DFT results

Fe on the Ru site in trigonal Ru₂CaBa₃O₉ (space group P3̄m1) (dopant: Fe, 25%) was studied in GGA-PBEsol, where its electronic DOS in a window of about ±0.4 eV centered on the Fermi energy equals 0.275 states/eV per atom, its net spin magnetisation per cell equals 0.009 Bohr magnetons and its max. atomic spin moment m_s equals 1.994 Bohr magnetons.